Simulation summary

[PBEsol] ScInGa2O6 (P-3m1, #164), -1% biaxial strain parallel to (10-10): lattice constant c = 11.76 Å, density = 5.874 g/cm³, mean distance to the nearest neighbour = 1.970 Å, shortest distance from In to its first shell of neighbours = 2.177 Å, longest distance from In to its first shell of neighbours = 2.192 Å, strain normal to the (10-10) plane = 1.019 %
[PBEsol] Pb2HfNbO6 (P4/mmm, #123), +1.5% biaxial strain parallel to (100): lattice constant c = 8.268 Å, density = 9.400 g/cm³, mean distance to the nearest neighbour = 2.203 Å, shortest distance from Hf to its first shell of neighbours = 2.019 Å, longest distance from Hf to its first shell of neighbours = 2.107 Å, strain normal to the (100) plane = -0.874 %
[PBEsol] ZnHgSeTe (R3m, #160), -3% biaxial strain parallel to (10-10): lattice constant c = 20.70 Å, density = 7.118 g/cm³, mean distance to the nearest neighbour = 2.559 Å, shortest distance from Zn to its first shell of neighbours = 2.520 Å, longest distance from Zn to its first shell of neighbours = 2.597 Å, strain normal to the (10-10) plane = 3.352 %
[PBE] Pb3ZrTi2O9 (Cmm2, #35) (remark: doubtful): lattice constant c = 4.615 Å